Simulation summary

[PBE] lutetium nitride in Fm3̄m, (001) surface, 11.9 Å film: ⟨d_NN⟩ = 2.311 Å, film thickness measured between the outermost atomic centers = 9.377 Å, min. internuclear distance = 2.292 Å
[PBE] magnesium orthostannate in Pbam, (100) surface, 5.2 Å film: ⟨d_NN⟩ = 1.968 Å, film thickness measured between the outermost atomic centers = 4.742 Å, min. internuclear distance = 1.941 Å
[PBE] A-type yttrium oxide, (0001) surface, 17.7 Å film: ⟨d_NN⟩ = 2.278 Å, film thickness measured between the outermost atomic centers = 16.02 Å, min. internuclear distance = 2.200 Å
[PBE] ordered ZnS₀.₆Se₀.₄ in R3m, (112̄0) surface, 5.9 Å film: ⟨d_NN⟩ = 2.327 Å, film thickness measured between the outermost atomic centers = 4.353 Å, min. internuclear distance = 2.269 Å
[LDA] NaNbO3 in R3c (remark: doubtful): ⟨d_NN⟩ = 1.984 Å
[PBE+D3(BJ)] rhombohedral BiI3 in R-3, sheet, 3 layers: ⟨d_NN⟩ = 3.092 Å, thickness between the outermost atoms = 17.44 Å, average spacing between neighboring layers = 6.900 Å
[PBEsol] GaAl₂P₃ in Imm2, (010) surface, 5.8 Å film: ⟨d_NN⟩ = 2.342 Å, film thickness measured between the outermost atomic centers = 4.266 Å, min. internuclear distance = 2.324 Å
[PBEsol] NbRuCoAl in P4mm, (110) surface, 4.3 Å film: ⟨d_NN⟩ = 2.456 Å, film thickness measured between the outermost atomic centers = 2.364 Å, min. internuclear distance = 2.421 Å
[PBE] CoFe, (110) film, about 8 Å thick, with Ti for the outermost Fe: ⟨d_NN⟩ = 2.420 Å, thickness between the outermost atoms = 6.484 Å, nearest-neighbour distance from a substitution site to the rest of the slab = 2.491 Å
[PBEsol] ordered Mg₀.₅Zn₀.₅O in P3m1, (112̄0) surface, 4.9 Å film: ⟨d_NN⟩ = 1.908 Å, film thickness measured between the outermost atomic centers = 3.296 Å, min. internuclear distance = 1.867 Å
[rev-vdW-DF2] CuSnO2 in P4mm, sheet, 3 layers: ⟨d_NN⟩ = 2.021 Å, thickness between the outermost atoms = 10.53 Å, average spacing between neighboring layers = 4.483 Å
[LDA] silver oxide, (111)-cut slab, about 8 Å thick, with Se for the outermost O: ⟨d_NN⟩ = 2.093 Å, thickness between the outermost atoms = 8.236 Å, nearest-neighbour distance from a substitution site to the rest of the slab = 2.405 Å
[PBEsol] CoAg in R3̄m, (112̄0) surface, 8.0 Å film: ⟨d_NN⟩ = 2.477 Å, film thickness measured between the outermost atomic centers = 6.959 Å, min. internuclear distance = 2.281 Å
[PBEsol] MgSc₂Ga₂ in P4/mbm, (100) surface, 3.6 Å film: ⟨d_NN⟩ = 2.770 Å, film thickness measured between the outermost atomic centers = 2.049 Å, min. internuclear distance = 2.767 Å
[PBE] hexagonal close-packed zirconium, (0001) surface, 15.5 Å film: ⟨d_NN⟩ = 3.097 Å, film thickness measured between the outermost atomic centers = 12.69 Å, min. internuclear distance = 3.055 Å
[PBE] In₃Ga₂PAs₄ in R3m, (112̄0) surface, 6.3 Å film: ⟨d_NN⟩ = 2.525 Å, film thickness measured between the outermost atomic centers = 4.889 Å, min. internuclear distance = 2.458 Å
[PBEsol] ordered Sc₀.₅In₀.₅N in Pmmn, (010) surface, 4.6 Å film: ⟨d_NN⟩ = 2.202 Å, film thickness measured between the outermost atomic centers = 2.412 Å, min. internuclear distance = 2.130 Å
[PBEsol] nickel, (110) surface, 13.5 Å film: ⟨d_NN⟩ = 2.398 Å, film thickness measured between the outermost atomic centers = 12.04 Å, min. internuclear distance = 2.353 Å
[PBEsol] B2NP in R3m, (11-20) surface, 10.1 Å film: ⟨d_NN⟩ = 1.639 Å, film thickness measured between the outermost atomic centers = 9.512 Å, min. internuclear distance = 1.479 Å
[PBE] Ga₂S₂Te in I4₁md, (100) surface, 10.8 Å film (remark: doubtful: the cell's symmetry or starting geometry may have kept it from a lower structure): ⟨d_NN⟩ = 2.375 Å, film thickness measured between the outermost atomic centers = 11.12 Å, min. internuclear distance = 2.256 Å
[rev-vdW-DF2] PdPtSe₂S₂ in P1̄, two-dimensional crystal, 2 layers: ⟨d_NN⟩ = 2.304 Å, thickness between the outermost atoms = 5.703 Å, average spacing between neighboring layers = 3.959 Å
[r²SCAN] roquesite (copper indium sulfide), (110) surface, 3.9 Å film: ⟨d_NN⟩ = 2.308 Å, film thickness measured between the outermost atomic centers = 2.511 Å, min. internuclear distance = 2.205 Å
[PBEsol] KNi₂Se₂ in I4/mmm, (100) surface, 7.7 Å film: ⟨d_NN⟩ = 2.495 Å, film thickness measured between the outermost atomic centers = 6.263 Å, min. internuclear distance = 2.234 Å
[PBE] Zn₃O₂S in Imm2, (100) surface, 3.5 Å film: ⟨d_NN⟩ = 1.954 Å, film thickness measured between the outermost atomic centers = 3.275 Å, min. internuclear distance = 1.890 Å
[PBEsol] BaMgGe in P4/nmm, (100) surface, 9.3 Å film: ⟨d_NN⟩ = 2.935 Å, film thickness measured between the outermost atomic centers = 7.140 Å, min. internuclear distance = 2.706 Å
[PBEsol] RbAuS, (100)-cut slab, about 10 Å thick, with In for the outermost Au: ⟨d_NN⟩ = 2.817 Å, thickness between the outermost atoms = 8.398 Å, nearest-neighbour distance from a substitution site to the rest of the slab = 2.678 Å
[PBEsol] MoGe in P2₁3, (001) surface, 4.9 Å film: ⟨d_NN⟩ = 2.477 Å, film thickness measured between the outermost atomic centers = 3.124 Å, min. internuclear distance = 2.410 Å
[PBEsol] PtPdSi₂ in P2₁/m, (010) surface, 3.6 Å film: ⟨d_NN⟩ = 2.402 Å, film thickness measured between the outermost atomic centers = 2.570 Å, min. internuclear distance = 2.393 Å
[PBEsol] orthorhombic zinc chloride, (100) surface, 9.6 Å film: ⟨d_NN⟩ = 2.197 Å, film thickness measured between the outermost atomic centers = 7.990 Å, min. internuclear distance = 2.134 Å
[rev-vdW-DF2] PtNiS₂ in R3m, two-dimensional crystal, 1 layer: ⟨d_NN⟩ = 2.246 Å, thickness between the outermost atoms = 3.554 Å, a-axis lattice constant = 3.501 Å
[PBEsol] NbCoPb in F-43m, (110) surface, 6.3 Å film: ⟨d_NN⟩ = 2.507 Å, film thickness measured between the outermost atomic centers = 4.811 Å, min. internuclear distance = 2.380 Å
[PBE] ScNbB₂ in Pmn2₁, (100) surface, 9.5 Å film: ⟨d_NN⟩ = 2.072 Å, film thickness measured between the outermost atomic centers = 8.299 Å, min. internuclear distance = 1.730 Å